First-principles data

## Mo6 cluster adsorbed on clean IrO2(110), most favorable stacked or standing-up configuration
r2SCAN+rVV10 results
remark: the thin slab distorts
shortest Mo-Mo distance within the cluster: 2.34 Å
shortest distance to a surface O atom: 1.96 Å
net Bader charge on the cluster: 4.25 e
net Hirshfeld spin moment on the cluster: 2.1 μB
adhesion energy against the free cluster frozen in this shape (positive if bound): 19.91 eV